First-principles data

Compound & Case & Functional & Remark & a$_{iso}$(¹⁴N) [MHz] & Dipolar hyperfine coupling T of ¹⁴N (A∥ = A$_{iso}$ + 2T) [MHz] \\
\hline
gallium nitride & $\mathrm{B_{Ga}}$–$\mathrm{V_{Ga}}$ pair, charge 0, spin 3/2, about C1 symmetry, nucleus: N with 1 B at 1.60 Å and 2 Ga at 1.99 to 2.00 Å, with the most spin & r²SCAN on HSE06 geometries & in a test radical the isotropic part was over 25% off the all-electron value & 20.0 & 12.6 \\